First-principles data

When gallium arsenate (GaAsO4) (C222_1) is calculated with DFT (PBEsol) (remark: without LO-TO splitting), the top optical phonon is 922 cm-1.

When Be4O3S (Amm2) (+2% biaxial strain in the (001) plane, other dimensions held) is calculated with DFT (PBEsol) (remark: without LO-TO splitting), the top optical phonon is 870 cm-1.